Formula  Symmetry  Case  Theory  Remark  Ionisation energy [eV]
monoclinic WTeS  C2/m, monoclinic  two-dimensional structure, 2-layer  vdW-DF2  -  4.83
monoclinic Mg4ZnO5  C2/m, monoclinic  (110) surface plane, 11.3 Å slab  GGA-PBE  -  4.97
rhombohedral ScSbSe2Te  R3m, rhombohedral  two-dimensional structure, layer number N = 1  DFT-LDA  doubtful  5.85
ZrTiSn2S8  -  two-dimensional structure  r2SCAN+rVV10  -  6.81
PtSSe  P-3m1  sheet, 4 layers  revPBE  -  4.39
BiSb3Se4Te2  -  neutral missing Se atom (site 2 of 4) in a sheet, 20 atoms/cell  GGA-PBEsol  -  4.92
SnAsSe3  R-3  sheet, 2 layers  rev-vdW-DF2  -  5.35
orthorhombic Ga3PAs2  Imm2, orthorhombic  (100) surface plane, 4.0 Å slab  GGA-PBE  -  5.34
orthorhombic AgNO2  Imm2, orthorhombic  two-dimensional structure, layer number N = 1  r2SCAN+D4  -  6.48
MgS  -  (001) thin film, about 10 Å thick, with strontium in place of the outermost magnesium  GGA-PBE  -  4.47
θ-Al2O3  C2/m, monoclinic  (110) surface plane, 8.6 Å slab  r2SCAN meta-GGA  -  6.75
Sn2S3Se  Pmn21  sheet, 1 layer  PBE+D3(BJ)  doubtful  6.21
MgTa2O6  P42/mnm  (001) surface, 13.8 Å film  HSE06@PBE  -  8.72
Ga2Al3Sb5  C2  (100) surface, 19.4 Å film  RPBE  -  4.48
Sn3S4Se2  Cm  sheet, 2 layers  vdW-DF-cx  doubtful  6.34
trigonal SnSiGe2  P3m1, trigonal  (11-20) surface plane, slab thickness 6.2 Å, H-passivated  DFT-LDA  -  4.88